1. NiAs-type niobium monosulfide (P6₃/mmc): PBEsol frequency of the lowest Γ-point optical mode (negative values denote imaginary frequencies) 155.0 cm⁻¹
2. MgCdSe₂ (R3m): LDA frequency of the lowest Γ-point optical mode (negative values denote imaginary frequencies) 41.82 cm⁻¹
3. cubic BaSnO3 (Pm-3m), +1.2% biaxial strain in the (110) plane: PET-OMAD-S (machine-learned potential) frequency of the lowest Γ-point optical mode (negative values denote imaginary frequencies) 99.85 cm⁻¹
4. Si₂GeSn (P4̄m2), biaxially strained by +2.4% in the (001) plane, cell otherwise fixed: GFN1-xTB (tight binding) frequency of the lowest Γ-point optical mode (negative values denote imaginary frequencies) 57.60 cm⁻¹
5. Pd3AgAuIn (P3m1): MACE-MPA-0 (machine-learned potential) frequency of the lowest Γ-point optical mode (negative values denote imaginary frequencies) 61.82 cm⁻¹
6. Y₂PtZn (P4/mmm), biaxially strained by +1% in the (001) plane, cell otherwise fixed: SevenNet-l3i5 (machine-learned potential) frequency of the lowest Γ-point optical mode (negative values denote imaginary frequencies) 64.27 cm⁻¹
7. zincblende aluminium phosphide (F4̄3m), +1.12% shear, axes [110] and [001]: GFN1-xTB (tight binding) frequency of the lowest Γ-point optical mode (negative values denote imaginary frequencies) 366.0 cm⁻¹
8. NbW (Cmmm), [010] axis strained uniaxially by +0.75%: PBEsol frequency of the lowest Γ-point optical mode (negative values denote imaginary frequencies) 171.0 cm⁻¹
9. Li5TiNAs2 (P4/mmm): PBEsol frequency of the lowest Γ-point optical mode (negative values denote imaginary frequencies) 86.20 cm⁻¹
10. RbKTa₂O₆ (Amm2): MACE-MPA-0 (machine-learned potential) frequency of the lowest Γ-point optical mode (negative values denote imaginary frequencies) -39.16 cm⁻¹
11. PtMg₂ (Fm3̄m): PBEsol frequency of the lowest Γ-point optical mode (negative values denote imaginary frequencies) 202.6 cm⁻¹
12. CoPtPdNi (P4mm): EAM (force field) frequency of the lowest Γ-point optical mode (negative values denote imaginary frequencies) 93.51 cm⁻¹